Calculated properties

Crystal; Case; Theory; H height change z(1.96 fs) − z(0) [Å]; H height change z(4.07 fs) − z(0) [Å]; H height change z(6.18 fs) − z(0) [Å]; H height change z(9.93 fs) − z(0) [Å]; H height change z(16.17 fs) − z(0) [Å]; H height change z(24.35 fs) − z(0) [Å]
initially bare Si(100), with buckled dimers (p(2×2)), then modified (added HBr: 6.8 per nm²); recoil ejection of H from the surface, kick along the outward normal to the H atom, which has 1 H-Si bond to the surface and lies 1.61 Å below the highest atom, 1.18 nm² cell at 0 K, one trajectory after a recoil of 4.032 eV; r2SCAN molecular dynamics; 0.54; 1.07; 1.51; 2.02; 2.52; 3.06